Computed values

According to DFT-PBEsol, the aluminum indium nitride AlInN₂ (Cm) has a computed energy band gap of 1.06 eV. In experiments on Al0.5In0.5N (alloy, wurtzite, P63mc), the optical gap is 2.56 eV (film, sputtered on sapphire, degenerate n-type 10^20-10^21 cm-3, Burstein-Moss shifted). According to DFT-PBEsol, the zirconium vanadium nitride ZrVN₂ (R-3m) (pressure: 2 GPa) has an electronic DOS in a window of about ±0.2 eV centered on the Fermi energy of 0.480 states/eV per atom and a mean magnitude of the group velocity on the Fermi surface of 4.552 10⁵ m/s. At the DFT-PBE level, the lanthanum copper hafnium sulfide La₂CuHfS₆ (Fm-3m) shows an electronic DOS in a window of about ±0.2 eV centered on the Fermi energy of 0.297 states/eV per atom. At the DFT-PBEsol level, the calcium lead titanium oxide CaPbTi₂O₆ (Pmm2) shows a lattice parameter a of 3.764 Å, a b-axis lattice constant of 7.598 Å, a cell parameter along the c axis of 4.389 Å, a mass density of 5.807 g/cm³ and a ⟨dNN⟩ of 1.965 Å. At the optB88-vdW level, the hafnium titanium selenide HfTi₄Se₁₀ (P-3m1) (-2.4% biaxial strain parallel to (0001)) shows a cell volume per atom of 22.4 Å^3/atom. According to PW91, GaAlAsSb (P3m1) (under +5.4% shear between [1-100] and [0001]) (remark: without LO-TO splitting) has a maximum zone-center phonon frequency (no LO-TO splitting) of 341 cm-1. At the revPBE+D3(BJ) level, Ga₂NAs (P3m1) shows an electronic DOS in a window of about ±0.2 eV centered on the Fermi energy of 0.134 states/eV per atom. At the revPBE level, MoBC (P-6m2) shows an electronic DOS in a window of about ±0.2 eV centered on the Fermi energy of 0.462 states/eV per atom and a mean magnitude of the group velocity on the Fermi surface of 5.824 10⁵ m/s.